According to r2SCAN + spin-orbit coupling, Zr3Pd4Bi4 in I-42m (remark: The undoped crystal's own electrons and holes change the coefficient by 10 μV/K or more up to 10¹⁹ per cm³ at 600 K and up to 10²⁰ at 900 K, and the second set's often at heavier doping and lower temperature too. Those values, of which some even have their sign reversed, hang on the gap, and on giving electrons and holes the same relaxation time. HSE06 gives these bands a gap of 0.54 eV) has a Seebeck coefficient Sa of the undoped material at 300 K of -178 μV/K, a Seebeck coefficient Sa of the undoped material at 600 K of -74 μV/K, a Seebeck coefficient Sa of the undoped material at 900 K of -61 μV/K, a thermopower S (undoped, c direction, 300 K) of -554 μV/K, a thermopower S (undoped, c direction, 600 K) of -314 μV/K and a thermopower S (undoped, c direction, 900 K) of -252 μV/K. At the r2SCAN level, MgCN2 in R-3m shows a vibrational free energy at 50 K of 111 meV/atom, a vibrational free energy at 100 K of 110 meV/atom, a vibrational free energy at 200 K of 105 meV/atom, a vibrational free energy at 298 K of 93 meV/atom, a vibrational free energy at 600 K of 28 meV/atom and a vibrational free energy at 1000 K of -108 meV/atom.